First-principles data

cubic Ce3Co3As4 (I-43d, No. 220) by GGA-PBE → highest magnetic moment on any atom 0.42 μB, saturation magnetic polarisation J_s 0.12 T, absolute spin polarisation at the Fermi level 17 %, energy by which FM order is favored over the best competing order 2 meV per magnetic atom
monoclinic MnB2O4 (C2, No. 5) by r2SCAN+U → highest magnetic moment on any atom 4.25 μB, saturation magnetic polarisation J_s 0.00 T, energy by which FM order is favored over the best competing order -7.6 meV per magnetic atom